Simulation summary

We ran r2SCAN on monoclinic Cu2AuAl2 (space group C2/m) and found that its N(EF) is 0.20 per eV per atom.
When monoclinic PdAu3F9 (space group Cc) is calculated with r2SCAN, the N(EF) is 0.072 per eV per atom.
When hexagonal Ca3CoGa3Ge2 (space group P-62m) is calculated with r2SCAN, the N(EF) is 0.33 per eV per atom.
We ran r2SCAN on cubic Y3Ru4Ga4 (space group I-43m) and found that its N(EF) is 0.68 per eV per atom.
When hexagonal Mg4Pt2AlSi (space group P-6m2) is calculated with r2SCAN, the N(EF) is 0.15 per eV per atom.
We ran r2SCAN on tetragonal VRu4Si3 (space group P4/mmm) and found that its N(EF) is 0.17 per eV per atom.
We ran r2SCAN on orthorhombic Pt3In2Si (space group Cmcm) and found that its N(EF) is 0.29 per eV per atom.
We ran r2SCAN on La2InSi2 (space group Pbam) and found that its N(EF) is 0.36 per eV per atom.
When rhombohedral Mg2InTi3S8 (space group R-3m) is calculated with r2SCAN, the N(EF) is 0.13 per eV per atom.
When orthorhombic Ba3Ni2Ga9 (space group Immm) is calculated with r2SCAN, the N(EF) is 0.39 per eV per atom.
When orthorhombic Sc2IrAuGa4 (space group Amm2) is calculated with r2SCAN, the N(EF) is 0.36 per eV per atom.
When triclinic Y3CoC4 (space group P-1) is calculated with r2SCAN, the N(EF) is 0.25 per eV per atom.
We ran r2SCAN on monoclinic Ba2Zn2Ga (space group C2/m) and found that its N(EF) is 0.76 per eV per atom.
We ran r²SCAN+U on CuCr4O12 (space group C2) and found that its N(EF) is 0.038 per eV per atom.
When Pt6InGe (space group P4/mmm) is calculated with r2SCAN, the N(EF) is 0.50 per eV per atom.
When tetragonal La3Ru2Au (space group P4/mmm) is calculated with r2SCAN, the N(EF) is 0.36 per eV per atom.
When orthorhombic Sc2SnAs (space group Cmcm) is calculated with r2SCAN, the N(EF) is 0.37 per eV per atom.
When CaYSc (space group C2/m) is calculated with r2SCAN, the N(EF) is 0.93 per eV per atom.
We ran r2SCAN on rhombohedral Ag6RhF12 (space group R-3) and found that its N(EF) is 0.30 per eV per atom.
We ran r2SCAN on tetragonal CaLaRh2N2 (space group P-4m2) and found that its N(EF) is 0.34 per eV per atom.
When NbRh2Pd2 (space group Cmcm) is calculated with r2SCAN, the N(EF) is 0.73 per eV per atom.
We ran r2SCAN on tetragonal Ba2AgAu4Sn3 (space group P-4m2) and found that its N(EF) is 0.39 per eV per atom.
We ran r2SCAN on monoclinic MnCu3Zn6 (space group P2_1/m) and found that its N(EF) is 0.27 per eV per atom.
We ran r2SCAN on orthorhombic HfPd6Pt5 (space group Immm) and found that its N(EF) is 1.10 per eV per atom.
We ran r2SCAN on cubic Hf6In2N (space group Fm-3m) and found that its N(EF) is 0.99 per eV per atom.
We ran r2SCAN on orthorhombic Y5Rh6Zn (space group Immm) and found that its N(EF) is 0.27 per eV per atom.
When orthorhombic ScMgZn6 (space group Amm2) is calculated with r2SCAN, the N(EF) is 0.38 per eV per atom.
We ran r2SCAN on LaCoGaN (space group P4/nmm) and found that its N(EF) is 0.38 per eV per atom.
We ran r2SCAN on orthorhombic Ag5F (space group Cmmm) and found that its N(EF) is 0.23 per eV per atom.
When tetragonal YTaPt6 (space group P4/mmm) is calculated with r2SCAN, the N(EF) is 0.13 per eV per atom.
When tetragonal Mg4AgZn (space group I422) is calculated with r2SCAN, the N(EF) is 0.31 per eV per atom.
When Sr2NiPd4Sn3 (space group P-4m2) is calculated with r2SCAN, the N(EF) is 0.54 per eV per atom.